Compound	Space group	Theory	Result
rhombohedral AsMg₃N	R3̄c, No. 167	DFT (r2SCAN)	hole mass (in the ab plane) 0.69 m_e; hole mass (along c) 0.46 m_e
orthorhombic C₃H₄BrN₃O₃Pb	Pna2₁, No. 33	r2SCAN+rVV10	hole mass (along c) 0.90 m_e; hole mass (along a) 5.5 m_e; hole mass (along b) 26 m_e